Computed values

Within r2SCAN, Ca5Pb3 in P63mc is found to have a nearest neighbours (Ca–Pb) of 3.13 Å. LiCuF₄ (lithium copper fluoride) in C2/m, No. 12 was studied in r2SCAN, where its nearest neighbours (Cu–F) equals 1.76 Å and its nearest neighbours (Li–F) equals 1.99 Å.